Simulation summary

With MS-PBEl, we obtain for Ba4H4Se4I3Br [Cm] (remark: doubtful: it includes the strain energy of another functional's geometry) a formation enthalpy of -1.30 eV/atom.
Calculations on the KClF6(11-20) surface [No. 148] (11.2 Å film) with TASK yield a computed direct band gap of 3.646 eV.
Calculations on a neutral Mg vacancy defect in AuMgF5 [No. 2] (28-atom cell, from the pure elements) with MACE-MPA-0 (machine-learned potential) yield a defect formation energy of 11.25 eV.
With r²SCAN, we obtain for Cd substituting for In (4-fold site) in MgLa2Zn4In3 [C222] (1 in 9) an electronic DOS in a window of about ±0.4 eV centered on the Fermi energy of 0.399 states/eV per atom.
With GGA-PBEsol, we obtain for BiBa7Sb2O2 [No. 139] an electronic DOS in a window of about ±0.4 eV centered on the Fermi energy of 0.483 states/eV per atom.
With HSE, we obtain for the YLa2Mg(100) surface [No. 119] (9.9 Å film) an electronic DOS in a window of about ±0.2 eV centered on the Fermi energy of 1.154 states/eV per atom.
Calculations on a Cu-for-Ag substitution in chalcopyrite silver gallium selenide [No. 122] (1 in 10) with HSE yield a computed largest energy gap near the Fermi level of 1.363 eV and a computed energy separation between the highest filled and lowest empty states of 1.363 eV. As measured, undoped AgGaSe2 (chalcopyrite, I-42d) has a band gap of 1.8 eV (298 K).
With GGA-PBEsol, we obtain for Pd4PtFe5 [No. 123] a net magnetic moment μ of 1.63 μB per atom.
Calculations on the WSi(001) surface [No. 129] (11.2 Å film) with DFT-LDA yield a computed energy band gap of 0.00 eV.
With GGA-PBEsol, we obtain for Ca2BaBr6 [No. 162] a single-crystal elastic constant C33 of 22.84 GPa, a single-crystal elastic constant C44 of 10.58 GPa, a polycrystalline Poisson's ratio ν (Hill average) of 0.350, a polycrystalline longitudinal sound velocity of 2.919 km s⁻¹, a vt (polycrystal) of 1.401 km s⁻¹ and a ΘD (elastic) of 142.6 K.
Calculations on AgCu [No. 51] with r²SCAN yield a ρ_calc of 9.837 g/cm^3, a nearest-neighbor distance averaged over all atoms of 2.661 Å, an average distance from Ag to its 12 nearest neighbors of 2.743 Å and an average distance from Cu to its 12 nearest neighbors of 2.730 Å. Measurements on AgCu (amorphous) find a density of 9.75 g/cm³ (metallic glass).
With HSEsol, we obtain for the (001) surface of Zr8Au [I4/mmm] (6.3 Å film) (remark: doubtful: it includes the strain energy of another functional's geometry) a surface energy γ of 1.66 J/m².